{"compound": "rock-salt CrN", "space_group": "Fm-3m", "system": "(001) surface, 6.1 Å film", "method": "PBEsol+SOC", "remark": "not the ground state", "E_vac − EF [eV]": 4.10}
{"compound": "AlB2As3", "space_group": "I-4m2", "system": "(100) slab, 8.9 Å thick layer", "method": "r²SCAN", "remark": "doubtful", "E_vac − EF [eV]": 4.75}
{"compound": "La6Ag5Al", "system": "(010) thin film, ~8 Å thick ({110} of the parent cubic lattice)", "method": "PBEsol+D3(BJ)", "E_vac − EF [eV]": 3.08}
{"compound": "CaMgLa2", "space_group": "P4/mmm", "system": "(110) slab, 5.7 Å thick layer", "method": "WC", "E_vac − EF [eV]": 2.19}
{"compound": "La2Co2Ge2N", "space_group": "C2/m", "system": "(010) slab, 9.8 Å thick layer", "method": "LDA", "E_vac − EF [eV]": 3.82}
{"compound": "Pt2Sn3", "space_group": "R-3c", "system": "(10-11) surface, 5.6 Å film", "method": "r²SCAN+SOC", "E_vac − EF [eV]": 4.57}
{"compound": "YIrPtSi2", "space_group": "P4/nmm", "system": "(100) slab, 10.2 Å thick layer", "method": "HSE12", "remark": "doubtful", "E_vac − EF [eV]": 4.50}
{"compound": "V3S4", "space_group": "C2/m", "system": "(010) surface, 4.8 Å film", "method": "GGA-PBEsol", "remark": "not the ground state", "E_vac − EF [eV]": 5.06}
{"compound": "CuZn3Ga", "space_group": "Cmcm", "system": "(010) slab, 23.0 Å thick layer", "method": "r²SCAN", "E_vac − EF [eV]": 4.10}
{"compound": "NbAsSe5", "system": "2D slab", "method": "r²SCAN", "remark": "doubtful: the k-mesh, or the interpolation on it, may be too coarse", "E_vac − EF [eV]": 4.83}
{"compound": "IrAuSn4", "system": "(101) thin film, ~11 Å thick ({111} of the parent cubic lattice), outermost Sn replaced by Ge", "method": "LDA", "E_vac − EF [eV]": 4.67}
{"compound": "BaLa2Co", "space_group": "P-3m1", "system": "(10-10) surface, 10.5 Å film", "method": "r²SCAN", "E_vac − EF [eV]": 2.36}
{"compound": "ScGe2", "space_group": "Cmcm", "system": "(100) slab, 7.7 Å thick layer", "method": "LDA", "E_vac − EF [eV]": 3.50}
{"compound": "CrPdP", "system": "(10-10) thin film, around 11 Å in thickness", "method": "GGA-PBEsol", "E_vac − EF [eV]": 4.36}
{"compound": "TaAl", "space_group": "I41/amd", "system": "(101) slab, 10.7 Å thick layer", "method": "optB86b-vdW", "E_vac − EF [eV]": 4.45}
{"compound": "Ti3TaNb", "system": "(110) thin film, roughly 10 angstroms thick, using the ordered phase's crystallographic axes", "method": "BEEF-vdW", "E_vac − EF [eV]": 3.79}
{"compound": "Au3Sn2Sb", "system": "(110) thin film, ≈13-Å-thick layer with the outermost Sn substituted by Ge, indices in the ordered crystal's lattice basis", "method": "GGA-PBEsol", "E_vac − EF [eV]": 4.68}
{"compound": "TiPt2", "space_group": "Immm", "system": "(010) slab, 11.3 Å thick layer", "method": "HSE", "E_vac − EF [eV]": 4.59}
{"compound": "ZrCu2Zn", "space_group": "Fm-3m", "system": "(110) slab, 4.3 Å thick layer", "method": "WC", "E_vac − EF [eV]": 3.98}
{"compound": "Zr4TiZn", "space_group": "Cmmm", "system": "(100) slab, 10.8 Å thick layer", "method": "r²SCAN", "E_vac − EF [eV]": 3.73}
{"compound": "V2W5", "system": "(001) thin film, ~14 Å thick ({310} of the parent cubic lattice)", "method": "GGA-PBEsol", "E_vac − EF [eV]": 4.01}
{"compound": "MoIr2", "space_group": "Cmcm", "system": "(010) slab, 14.3 Å thick layer", "method": "HSE", "E_vac − EF [eV]": 5.51}
{"compound": "Ti3Au4", "space_group": "I4/mmm", "system": "(100) slab, 5.0 Å thick layer", "method": "GGA-PBEsol", "remark": "doubtful: the cell isn't fully relaxed", "E_vac − EF [eV]": 4.10}
{"compound": "Ca4PdAg", "space_group": "P4/mcc", "system": "(101) surface, 9.5 Å film", "method": "GGA-PBEsol", "E_vac − EF [eV]": 2.91}
{"compound": "YScPd2", "system": "(110) film, about 7 Å thick", "method": "r²SCAN", "E_vac − EF [eV]": 3.45}
{"compound": "Fe5PtPdNi3", "space_group": "P4mm", "system": "(110) surface, 5.5 Å film", "method": "HSE", "E_vac − EF [eV]": 4.54}
{"compound": "Sc6Ru5Sn", "space_group": "Immm", "system": "(001) slab, 20.3 Å thick layer", "method": "HSEsol", "E_vac − EF [eV]": 3.96}
{"compound": "Sc6Te3SeS2", "space_group": "C2/m", "system": "(010) slab, 11.6 Å thick layer", "method": "v2-sregTM", "E_vac − EF [eV]": 3.24}
{"compound": "WPd2Ag", "space_group": "P4/mmm", "system": "(110) slab, 3.9 Å thick layer", "method": "GGA-PBEsol", "E_vac − EF [eV]": 4.82}
{"compound": "Sc3FeGa3Sn2", "space_group": "P-62m", "system": "(10-10) slab, 6.0 Å thick layer", "method": "r²SCAN+rVV10", "E_vac − EF [eV]": 4.13}
{"compound": "Ta2TiPt2Se10", "space_group": "Cm", "system": "2D slab, 1 monolayer", "method": "LDA", "E_vac − EF [eV]": 5.28}
{"compound": "Rh2Si", "space_group": "Pnma", "system": "(100) surface, 5.4 Å film", "method": "r²SCAN", "E_vac − EF [eV]": 4.40}